{"formula": "perovskite barium zirconium sulfide", "case": "(100) surface", "xc": "r2SCAN+rVV10", "surface energy [J/m²]": 0.73}
{"formula": "Bi4Te5S", "sg": "Cm", "case": "(010) surface", "xc": "r2SCAN+D4", "surface energy [J/m²]": 0.53}
{"formula": "TbMgPd", "sg": "P6̄2m, no. 189", "case": "(112̄0) surface", "xc": "r2SCAN meta-GGA", "surface energy [J/m²]": 1.07}
{"formula": "Sc3Ni4Si4", "sg": "Immm", "case": "(015) surface, no spin", "xc": "r2SCAN+rVV10", "surface energy [J/m²]": 2.08}
{"formula": "CdSb₂O₆", "sg": "P3̄1m, no. 162", "case": "(0001) surface", "xc": "r2SCAN meta-GGA", "remark": "may be polar", "surface energy [J/m²]": 1.74}
{"formula": "Na₄GaAl₂Si₃O₁₂Cl", "sg": "Cc, no. 9", "case": "(100) surface", "xc": "r2SCAN meta-GGA", "surface energy [J/m²]": 1.16}
{"formula": "Tm₂Mo₃Si₄", "sg": "P2₁/c, no. 14", "case": "(011) surface", "xc": "r2SCAN meta-GGA", "surface energy [J/m²]": 2.09}
{"formula": "KAlSb₄", "sg": "Pnma, no. 62", "case": "(102) surface", "xc": "r2SCAN meta-GGA", "remark": "perhaps lowered by a distortion", "surface energy [J/m²]": 0.47}
{"formula": "La₆WO₁₂", "sg": "R3̄, no. 148", "case": "(31̄2̄1) surface", "xc": "r2SCAN meta-GGA", "surface energy [J/m²]": 0.71}
{"formula": "Fe₂Ni₈Ge", "sg": "C2/m, no. 12", "case": "(112) surface", "xc": "r2SCAN meta-GGA", "surface energy [J/m²]": 1.97}
{"formula": "C15 ZrFe₂", "sg": "Fd3̄m, no. 227", "case": "(311) surface", "xc": "r2SCAN meta-GGA", "surface energy [J/m²]": 2.39}
{"formula": "Cu₂ZnSiSeS₃", "sg": "Cm, no. 8", "case": "(001) surface", "xc": "r2SCAN meta-GGA", "surface energy [J/m²]": 0.47}